DFT results

crystal, symmetry, functional, calculated min. direct gap [eV]
Ag3TiF7, Cm, DFT (r2SCAN), 1.883